Simulation summary

| crystal | symmetry | case | functional | remark | E_f [eV] |
|---|---|---|---|---|---|
| monoclinic Ti5Pt4NiGe5 | #8 | neutral V_Ti (site 1 of 5), 45-atom supercell, referenced to the pure elements | r2SCAN+rVV10 | - | 4.4 |
| tetragonal Ba2Bi | #139 | neutral V_Bi, supercell size: 30 atoms, chemical potential limit: Bi-rich | PET-OMat-S (machine-learned potential) | - | 3.0 |
| monoclinic In4Al4As3Sb5 | #8 | neutral V_Al (next to 2 As and 2 Sb), 32-atom supercell, referenced to the pure elements | PET-OMat-S (machine-learned potential) | - | 2.5 |
| tetragonal MgHfRh4Zn2 | #123 | neutral V_Zn (site 2 of 2), 32-atom supercell, referenced to the pure elements | LDA | doubtful: it includes the strain energy of another functional's geometry | 3.5 |
| tetragonal ScIn | #123 | neutral V_Sc, supercell size: 32 atoms, chemical potential limit: Sc-rich | HSE06 | doubtful: it includes the strain energy of another functional's geometry | 1.3 |
| monoclinic Zr2FeSi2 | #12 | neutral C_i, 30-atom supercell, referenced to the pure elements | HSE06 | doubtful: it includes the strain energy of another functional's geometry | 1.0 |
| elpasolite Cs2NaBiCl6 | - | neutral V_Cs, 30-atom supercell, referenced to the pure elements | SevenNet-l3i5 (machine-learned potential) | - | 3.7 |
| orthorhombic Ca2AsH | #63 | neutral V_As, 32-atom supercell, referenced to the pure elements | PBEsol+D3(BJ) | doubtful: it includes the strain energy of another functional's geometry | 4.1 |
| tetragonal VWCr2 | #123 | neutral vanadium-on-tungsten antisite, 32-atom supercell, referenced to the pure elements | r2SCAN+SOC | - | -0.2 |
| monoclinic SrCa5Ag6 | #10 | neutral Sr_Ca (site 2 of 3), 24-atom supercell, referenced to the pure elements | PBEsol | - | 0.1 |
| La2Ru3RhGe4 | P-4m2 | neutral La interstitial, 30-atom cell, from the pure elements | r²SCAN | - | 5.3 |
| monoclinic Mo4S3Se2Te3 | #6 | neutral S_Te (site 3 of 3), 24-atom supercell, referenced to the pure elements | r2SCAN+rVV10 | - | -1.0 |
| monoclinic Cs3RbAg2Bi2 | #6 | neutral V_Bi (site 2 of 2), 32-atom supercell, referenced to the pure elements | r²SCAN | - | 2.7 |
| Ta3TiV2C6 | P3m1 | neutral Ta vacancy (site 3 of 3), 48-atom cell, from the pure elements | r2SCAN+rVV10 | doubtful: it includes the strain energy of another functional's geometry | 4.1 |
| tetragonal Ti3WCo2 | #123 | neutral V_Co, 24-atom supercell, referenced to the pure elements | MACE-MPA-0 (machine-learned potential) | - | 1.9 |
| tetragonal BaSrGa2Al2 | #99 | neutral V_Ga (site 2 of 2), 24-atom supercell, referenced to the pure elements | LDA | doubtful: it includes the strain energy of another functional's geometry | 1.8 |
| tetragonal HfPd9Sn2 | #123 | neutral Hf_Pd (site 1 of 4), 24-atom supercell, referenced to the pure elements | MS1 | doubtful: it includes the strain energy of another functional's geometry | 1.6 |
| VMo2 | I4/mmm | neutral H interstitial, 27-atom cell, Mo-rich | r2SCAN+SOC | doubtful: it includes the strain energy of another functional's geometry | 0.1 |
| rhombohedral InGa3AsSb3 | #160 | neutral Ga_In, 32-atom supercell, referenced to the pure elements | r2SCAN+D4 | doubtful: it includes the strain energy of another functional's geometry | -0.1 |
| Nb2RhCo | P4/mmm | neutral Co vacancy, 32-atom cell, from the pure elements | r²SCAN | - | 1.6 |
| tetragonal RbLiCl2 | #129 | neutral Li_i, 32-atom supercell, referenced to the pure elements | PBEsol | - | 1.6 |
| In4S2Se3Te | - | neutral Te_S (site 1 of 2) in a sheet, 20-atom supercell, referenced to the pure elements | PET-MAD-S 1.6 (machine-learned potential) | - | 0.8 |
| monoclinic W3Mo | #12 | neutral V_W (site 2 of 3), supercell size: 32 atoms, chemical potential limit: Mo-rich | HSE06 | doubtful: it includes the strain energy of another functional's geometry | 4.1 |
| LaY4Se5 | R-3m | neutral H interstitial, 30-atom cell, from the pure elements | r2SCAN+SOC | - | -0.2 |
| monoclinic Hf3SnSe8 | #10 | neutral H_i, 24-atom supercell, referenced to the pure elements | r2SCAN+D3(BJ) | - | 0.5 |
| cubic Laves phase YbPt2 | - | neutral V_Pt, supercell size: 24 atoms, chemical potential limit: Yb-rich | HSE06 | doubtful: it includes the strain energy of another functional's geometry | 0.9 |
| rhombohedral Sc4AgCu2Zn | #166 | neutral Zn_Ag, 32-atom supercell, referenced to the pure elements | r2SCAN+SOC | - | -0.3 |
| orthorhombic Zn2SeTe | #25 | neutral Te_Zn (next to 4 Te), 24-atom supercell, referenced to the pure elements | LDA | doubtful: it includes the strain energy of another functional's geometry | 2.6 |
| Ga2Al2NP3 | R3m | neutral N vacancy, 32-atom cell, from the pure elements | PBEsol | - | 2.3 |
| rhombohedral LiLuS2 | #166 | neutral V_Li, 28-atom supercell, referenced to the pure elements | r2SCAN+D3(BJ) | - | 3.9 |
| Sr2AlNbO6 | I4/m | neutral Sr vacancy, 40-atom cell, from the pure elements | rMS-RPBEl | doubtful: it includes the strain energy of another functional's geometry | 8.1 |
| tetragonal CrMn2Al | #123 | neutral V_Cr, 32-atom supercell, referenced to the pure elements | PBEsol | doubtful | 2.9 |